DFT results

SCAN predicts that InAlTe₂ (space group Cm) (remark: doubtful: it includes the strain energy of another functional's geometry) has a formation energy per atom of -0.40 eV per atom.